Q: What does DFT (PBEsol) give for the band of the symmetric Si-H stretch of SiH2 bonded to Cl and Ge (one mode per cell) at the reacting site after the step SiH2Cl2(g) → SiH2Cl* + Cl* (at the two atoms of one dimer (bare Si and bare Ge)) on otherwise hydrogen-saturated 2×1 silicon (001) surface (2.4 nm² supercell) (remark: not checked against measurements; the product may have lower forms)?
A: The integrated IR absorption intensity per cell, polarised along the surface normal is 0.3 km/mol.

Q: What does DFT (PBEsol) give for the band of the antisymmetric C-H stretch of CH2 bonded to two C (mixed with the antisymmetric C-H stretch of CH3 bonded to C; one mode per cell) at the reacting site after the step O-H* + Si(nPr)(OMe)3 → O-Si(nPr)(OMe)2* + MeOH on α-cristobalite SiO2(101) with 4.9 single silanols per nm² (1.6 nm² cell) (remark: not checked against measurements; the product may have lower forms)?
A: The integrated IR absorption intensity per cell, polarised along the surface normal is 0.6 km/mol.